formula; case; theory; remark; ²H C_Q magnitude (mean of 34 sites) [MHz]; smallest absolute ²H quadrupole coupling constant C_Q among 34 sites [MHz]; ²H nuclear quadrupole coupling constant C_Q (absolute value, maximum over 34 sites) [MHz]; 1σ width of the distribution of ²H quadrupolar coupling (C_Q) magnitudes over 34 sites [MHz]
low-density amorphous InGaZnO4 (4.75 g/cm³); "hydroxyl's H at interstitial H (charge -1; with two electrons trapped on metals)"; LAK on r2SCAN geometries; "such values missed their lab check, which had only other elements; a learned potential made the glass; some sites may ionize in a larger cell; some sites aren't minima in HSE06; some sites include a lasting rearrangement of the glass; most sites are probably less stable than at charge +1"; 0.257; 0.158; 0.320; 0.048